DFT results

Calculations on tetragonal Ag₅Cd₄CuIn₁₀Li₄S₂₄ (P4̄, No. 81) with r2SCAN+rVV10 yield a calculated least direct gap of 0.36 eV.

With HSE06, we obtain for tetragonal InO₄Pa (I4₁/a, No. 88) a calculated least direct gap of 4.68 eV.

Calculations on Cs2TiI6 (Fm-3m) with HSE06 yield a calculated least direct gap of 1.90 eV.

Calculations on LT-hafnium molybdate with HSE06 yield a calculated least direct gap of 4.95 eV.

With HSE06, we obtain for RbY7Te20 (P-1) a calculated least direct gap of 0.34 eV.

Calculations on TlNdSe2 (R-3m) with r2SCANh (remark: 4f levels left out) yield a calculated least direct gap of 2.76 eV and a calculated band gap with spin-orbit coupling of 1.91 eV.

Calculations on hexagonal CsScSeTe (P6₃mc, No. 186) with HSE06 yield a calculated least direct gap of 2.30 eV and a calculated band gap with spin-orbit coupling of 1.36 eV.

With HSE06+D3, we obtain for orthorhombic FHInN (Pmn2₁, No. 31) a calculated least direct gap of 2.43 eV, a calculated band gap with spin-orbit coupling of 2.43 eV, a density of 5.55 g/cm³ and an energy above competing phases of 53 meV/atom.

Calculations on monoclinic La₄Pd₂Te₈Th (Pm, No. 6) with HSE06 yield a calculated least direct gap of 0.54 eV.

With HSE06, we obtain for HgSn4Se4 (C2/m) a calculated least direct gap of 1.12 eV and a calculated band gap with spin-orbit coupling of 0.98 eV.

With r2SCANh, we obtain for triclinic Cd₆Cs₄OS₇ (P1, No. 1) a calculated least direct gap of 2.97 eV, a density of 4.61 g/cm³ and an energy above competing phases of 30 meV/atom.

With HSE06, we obtain for hexagonal C₃In₂N₆ (P6₃/mcm, No. 193) a calculated least direct gap of 1.78 eV.

With HSE06, we obtain for pseudobrookite-type O₅Sc₂Ti a calculated least direct gap of 5.01 eV.

With HSE06, we obtain for Na2HfGeO5 (Cmc21) a calculated least direct gap of 5.14 eV.

Calculations on AlV3O6 (R-3) with HSE06 yield a calculated least direct gap of 3.14 eV.

Calculations on KCuU2V2O12 (Pc) with r²SCAN yield a calculated least direct gap of 0.71 eV.